First-principles data

crystal & symmetry & method & result \\
\hline
NiPtGa2 & C2/m & r²SCAN & hyperbolic spectral bandwidth Δ(ħω) 0.00 eV; average interband ε₂ between 800 and 2500 nm 32 \\
La2MgNi & P4/mmm & r²SCAN & mean Bader effective charge QB of La 0.93 e; mean Bader effective charge QB of Mg -0.42 e; mean Bader effective charge QB of Ni -1.44 e \\
Ti3IBr7 & P1 & r2SCAN+U+rVV10 shifted to the HSE06 gap & refractive index n (λ → ∞) 2.24; electronic dielectric constant 5.03; n at 589 nm 2.09; long-wavelength birefringence 0.350; birefringence Δn at 589 nm 0.271; photon energy hν at the 1 per micron onset of direct absorption 1.49 eV \\
PbSe2 & Pnnm & r2SCAN+rVV10 shifted to the HSE06 gap & calculated energy difference ΔE (absorption onset minus band gap) 0.39 eV; photon energy hν at the 10 per micron onset of direct absorption 1.14 eV; α_dir(589 nm) 18 per μm; maximum theoretical PV efficiency for a 0.5-micrometer-thick absorber (direct absorption only) 16.9 % \\
AgGa4Se7 & Pmn2_1 & r2SCAN+rVV10 & electric field gradient Vzz at Ag 15.3 ×10²¹ V/m²; Ag-site field-gradient asymmetry parameter 0.31 \\
Mn3CoRu2As3 & Amm2 & r²SCAN & magnetic moment 1.3 μ_B/atom \\
Fe4Co3 & I4/mmm & r²SCAN & ε2^inter(3 eV) 18; ε2^inter(5 eV) 4.7 \\
Li2Sn(OH)6 & P2_1/c & r²SCAN & Pugh's ductility index (B/G) 1.79; longitudinal speed of sound 5.15 km/s; transverse sound velocity 2.91 km/s; average sound speed v_avg 3.24 km/s; Debye temperature 473 K; amorphous limit of the lattice thermal conductivity 1.5 W m⁻¹ K⁻¹ \\